First-principles data

K2CdPbO4 (space group P2/m); DD-r2SCANH; computed E_gap: 2.86 eV
CrCo2Ga (space group P4/mmm, no. 123), neutral vacant Co site (VCo), 32-atom cell; r²SCAN; density of states N(E) averaged over approximately EF ± 0.4 eV: 0.828 states/eV per atom
BaSn2O3 (space group C2/c), S substituting for O (site 2 of 2), 1 in 18; HSE06; computed largest Eg near the Fermi energy: 1.686 eV; computed HOMO-LUMO energy gap ΔEHL: 1.686 eV
Zr4NiGa (100) surface (space group I422, no. 97), 10.0 Å film; LDA; work function: 3.38 eV
SnTeS4 (space group C2/m, no. 12), two-dimensional (2D) nanosheet, 2 layers; r2SCAN+D3(BJ)-ATM+SOC; orientationally averaged effective hole mass (harmonic average): 0.503 m0
Cr3Si-type Ti3Pt, Ir-on-Pt substitution (IrPt), 1 in 8; HSE06; density of states N(E) averaged over approximately EF ± 0.4 eV: 0.865 states/eV per atom
Pt3Ni2Al (010) surface (space group Cmmm, no. 65), 5.8 Å film; PBEsol; net spin moment: 0.27 μB/atom
YHf4Co5 (space group P4/mmm, no. 123); MACE-MPA-0 (machine-learned potential); atomic volume: 16.2 Å^3/atom
Hf2NbGe2 (space group P4/mbm, no. 127); HSE06; atomic volume: 18.0 Å^3/atom
SrYIr4 (space group F-43m, no. 216), Ba-on-Sr substitution (BaSr), 1 in 4; r²SCAN; density of states N(E) averaged over approximately EF ± 0.4 eV: 0.731 states/eV per atom
Sc2CuSe4 (space group I41/amd, no. 141); HSE06; density of states N(E) averaged over approximately EF ± 0.4 eV: 0.352 states/eV per atom
Rb6TaNbSe6Te2 (space group Cm); PET-OMAD-S+D3(BJ) (machine-learned potential); bulk modulus K: 19 GPa
Ga2S3 (space group Cmc21, no. 36); HSE06+D3; computed E_gap: 2.79 eV; vs lab value: Ga2S3 (Cc): band gap = 2.8 eV
In2Se, film with its surfaces parallel to the (001) planes, about 9 Å thick, with Li for the outermost In; HSE06; computed E_gap: 0.00 eV
AgP2F12, As-on-P substitution (AsP) in a sheet, 1 in 6; PBEsol; substitution energy: 3.04 eV
Hf2V3Co (space group R-3m, no. 166), neutral B interstitial (B_i), 24-atom cell; HSE06; density of states N(E) averaged over approximately EF ± 0.4 eV: 0.553 states/eV per atom
CaAgF3 (space group R3c); r²SCAN; computed smallest direct gap: 2.870 eV
Pt3Ni2CuAl9 (space group P3m1, no. 156), Ga-on-Pt substitution (GaPt) (site 1 of 3), 1 in 9; r2SCAN+rVV10+SOC (remark: doubtful: it includes the strain energy of another functional's geometry); substitution energy: 2.81 eV
ZrIn3 (space group I4/mmm), (100) surface, 4.2 Å film; MS-B86bl (remark: doubtful: it includes the strain energy of another functional's geometry); specific surface energy: 1.13 J m⁻²
Mn3N2 (space group R-3c), (0001) surface, 6.8 Å film; PET-OMat-S (machine-learned potential); specific surface energy: 1.33 J m⁻²
InMnVF6 (11-20) surface (space group P312, no. 149), 11.0 Å film; PBEsol; largest local spin magnetic moment μ_spin: 4.323 μB
Sc3Cu2 (110) surface (space group P4/mmm, no. 123), 9.1 Å film; r²SCAN; mean NN distance: 2.677 Å; film thickness (nucleus to nucleus): 7.121 Å; shortest interatomic distance: 2.616 Å
ordered SrRhGe0.5Si0.5 (space group P4mm, no. 99), neutral Si self-interstitial (Si_i), 24-atom cell, from the pure elements; r²SCAN; E_form: -0.20 eV
BaTi4O6 (space group P4/mmm, no. 123), neutral vacant O site (VO) (4-fold site), 33-atom cell, from the pure elements; PBEsol; E_form: 6.76 eV
Ca4BiTe2I (space group I4/mmm, no. 139); LDA; computed smallest direct gap: 1.027 eV
Au4Ag2Cd2Sn (space group C2/m, no. 12); r²SCAN; atomic volume: 19.3 Å^3/atom
CoNi5 (11-20) surface (space group P-6m2, no. 187), 3.7 Å film; r²SCAN; density of states N(E) averaged over approximately EF ± 0.2 eV: 1.008 states/eV per atom; spin polarization near the Fermi level: -70.63 %; largest local spin magnetic moment μ_spin: 2.181 μB
Sb2OSSe (space group C2/m), sheet, 2 layers; r2SCAN+D3(BJ)-ATM; cleavage energy Ecl: 0.37 J m⁻²
ZrTa5Al2C4 (space group P-3m1), Hf substituting for Ta (site 3 of 3), 1 in 20; MACE-MPA-0 (machine-learned potential); substitution energy: -0.64 eV
n = 2 Ruddlesden–Popper Sr3Ti2O7, Ir-on-Sr substitution (IrSr) (9-fold site), 1 in 12; r2SCAN+rVV10; substitution energy: 8.72 eV
TiPdGe (11-20) surface (space group P63mc, no. 186), 4.2 Å film; PBEsol; density of states N(E) averaged over approximately EF ± 0.2 eV: 0.900 states/eV per atom
NpPd2Ge2 (100) surface (space group I4/mmm, no. 139), 6.2 Å film; PBEsol; specific surface energy: 1.53 J m⁻²